DFT results

Al5Si (space group Cm) / DFT-r2SCAN / real permittivity ε′ at 633 nm: -65 / imaginary part of the relative permittivity at 633 nm: 21
cubic Yb3GaC (space group Pm-3m) / DFT-r2SCAN / real permittivity ε′ at 633 nm: 4.7 / imaginary part of the relative permittivity at 633 nm: 11
hexagonal Zr2CuZn3 (space group P63/mmc) / DFT-r2SCAN / real permittivity ε′ at 633 nm: -4.9 / imaginary part of the relative permittivity at 633 nm: 17
cubic CrMnRuSb (space group F-43m) / DFT-r2SCAN / real permittivity ε′ at 633 nm: 14 / imaginary part of the relative permittivity at 633 nm: 18
hexagonal AuHf3N2 (space group P63/mmc) / DFT-r2SCAN / real permittivity ε′ at 633 nm: -7.7 / imaginary part of the relative permittivity at 633 nm: 16
Ca3Cu2Sn3 (space group Cmcm) / DFT-r2SCAN / real permittivity ε′ at 633 nm: 1.8 / imaginary part of the relative permittivity at 633 nm: 21
Ca6Pd5In (space group Immm) / DFT-r2SCAN / real permittivity ε′ at 633 nm: -11 / imaginary part of the relative permittivity at 633 nm: 7.9
rhombohedral Ca3Pd8Zn (space group R3m) / DFT-r2SCAN / real permittivity ε′ at 633 nm: -6.5 / imaginary part of the relative permittivity at 633 nm: 15
monoclinic Y6SnAs2Se3 (space group C2/m) / r²SCAN+rVV10 / real permittivity ε′ at 633 nm: 5.0 / imaginary part of the relative permittivity at 633 nm: 7.1
monoclinic Mg3Ga3Al (space group C2/m) / DFT-r2SCAN / real permittivity ε′ at 633 nm: 3.6 / imaginary part of the relative permittivity at 633 nm: 37
AlB2-type TbB2 / DFT-r2SCAN / real permittivity ε′ at 633 nm: 3.0 / imaginary part of the relative permittivity at 633 nm: 7.6
Sr2SnGe2 (space group P4/mbm) / DFT-r2SCAN / real permittivity ε′ at 633 nm: -0.33 / imaginary part of the relative permittivity at 633 nm: 20
C14 LuMg2 (space group P63/mmc) / DFT-r2SCAN / real permittivity ε′ at 633 nm: -5.4 / imaginary part of the relative permittivity at 633 nm: 7.7
monoclinic Au3In2Ga2 (space group C2/m) / DFT-r2SCAN / real permittivity ε′ at 633 nm: -18 / imaginary part of the relative permittivity at 633 nm: 24
tetragonal ZrPd7As2 (space group I4/mmm) / DFT-r2SCAN / real permittivity ε′ at 633 nm: 1.5 / imaginary part of the relative permittivity at 633 nm: 30
orthorhombic Sc6Zn5 (space group Immm) / DFT-r2SCAN / real permittivity ε′ at 633 nm: 1.6 / imaginary part of the relative permittivity at 633 nm: 13
orthorhombic BaAgSi (space group Immm) / DFT-r2SCAN / real permittivity ε′ at 633 nm: -3.7 / imaginary part of the relative permittivity at 633 nm: 9.1
Tm6Ni2Ga (space group Immm) / DFT-r2SCAN / real permittivity ε′ at 633 nm: -3.4 / imaginary part of the relative permittivity at 633 nm: 21
hexagonal DyAuSn (space group P63mc) / DFT-r2SCAN / real permittivity ε′ at 633 nm: 21 / imaginary part of the relative permittivity at 633 nm: 30
orthorhombic Sc2Ru2Al (space group Immm) / DFT-r2SCAN / real permittivity ε′ at 633 nm: 0.59 / imaginary part of the relative permittivity at 633 nm: 21
orthorhombic ScCuZn2 (space group Cmcm) / DFT-r2SCAN / real permittivity ε′ at 633 nm: -4.3 / imaginary part of the relative permittivity at 633 nm: 22
AgGa3 (space group Pm-3m) / DFT-r2SCAN / real permittivity ε′ at 633 nm: -33 / imaginary part of the relative permittivity at 633 nm: 29
BaCu4Si2 (space group Cmmm) / DFT-r2SCAN / real permittivity ε′ at 633 nm: -2.0 / imaginary part of the relative permittivity at 633 nm: 15
orthorhombic La3PSe2 (space group Immm) / r²SCAN+rVV10 / real permittivity ε′ at 633 nm: 2.2 / imaginary part of the relative permittivity at 633 nm: 1.5
orthorhombic Sc6Ru5Ir (space group Immm) / DFT-r2SCAN / real permittivity ε′ at 633 nm: 5.0 / imaginary part of the relative permittivity at 633 nm: 7.8
Zr5Bi3S (space group P63/mcm) / DFT-r2SCAN / real permittivity ε′ at 633 nm: -2.9 / imaginary part of the relative permittivity at 633 nm: 18
orthorhombic Zr2ZnB2 (space group Cmmm) / DFT-r2SCAN / real permittivity ε′ at 633 nm: 9.1 / imaginary part of the relative permittivity at 633 nm: 17
tetragonal Ta3Nb4Sn (space group P4/mmm) / DFT-r2SCAN / real permittivity ε′ at 633 nm: -4.1 / imaginary part of the relative permittivity at 633 nm: 20
orthorhombic CoPdRhS4 (space group Imma) / DFT-r2SCAN / real permittivity ε′ at 633 nm: 7.4 / imaginary part of the relative permittivity at 633 nm: 15
monoclinic YPd4Pt (space group C2/m) / DFT-r2SCAN / real permittivity ε′ at 633 nm: -4.0 / imaginary part of the relative permittivity at 633 nm: 23
tetragonal Er2Pd2Pb (space group P4/mbm) / DFT-r2SCAN / real permittivity ε′ at 633 nm: -0.61 / imaginary part of the relative permittivity at 633 nm: 18
tetragonal Ba2Pt4AgAs3 (space group P-4m2) / DFT-r2SCAN / real permittivity ε′ at 633 nm: 2.9 / imaginary part of the relative permittivity at 633 nm: 15